DFT results

tetragonal VNiPd2 [I4/mmm, No. 139] by r2SCAN => states at the Fermi level 0.80 per eV per atom
orthorhombic La2YRu [Pnma, No. 62] by r2SCAN => states at the Fermi level 0.98 per eV per atom
VMnIr6 [P4/mmm] by r2SCAN => states at the Fermi level 0.74 per eV per atom
monoclinic CoRhSe4 [P2/m, No. 10] by r2SCAN+rVV10 => states at the Fermi level 0.67 per eV per atom